Q: What does r2SCAN+rVV10 give for Ba2YGaTe5 in Cmc21?
A: The electric field gradient Vzz at Y is 1.19 ×10²¹ V/m², the (Vxx − Vyy)/Vzz at the Y site is 0.88, the electric field gradient Vzz at Ga is -4.00 ×10²¹ V/m², the (Vxx − Vyy)/Vzz at the Ga site is 0.39, the magnitude of the Ga quadrupole coupling constant is 16.5 MHz and the highest NQR transition frequency for Ga is 8.47 MHz.

Q: What does r2SCAN+U+rVV10 give for MnGe5Cl12 in C2/m, No. 12?
A: The electric field gradient Vzz at Mn is 0.79 ×10²¹ V/m², the (Vxx − Vyy)/Vzz at the Mn site is 0.06, the magnitude of the Mn quadrupole coupling constant is 6.34 MHz and the highest NQR transition frequency for Mn is 1.90 MHz.

Q: What does r2SCAN+U give for NpGa2Cl6 in P42/mnm, No. 136?
A: The electric field gradient Vzz at Ga is 1.14 ×10²¹ V/m², the (Vxx − Vyy)/Vzz at the Ga site is 0.84, the magnitude of the Ga quadrupole coupling constant is 4.71 MHz and the highest NQR transition frequency for Ga is 2.62 MHz.

Q: What does DFT-r2SCAN give for Al3Ni6Ti in P21/m, No. 11?
A: The electric field gradient Vzz at Ti is 1.21 ×10²¹ V/m², the (Vxx − Vyy)/Vzz at the Ti site is 0.11, the magnitude of the Ti quadrupole coupling constant is 7.24 MHz and the highest NQR transition frequency for Ti is 1.55 MHz.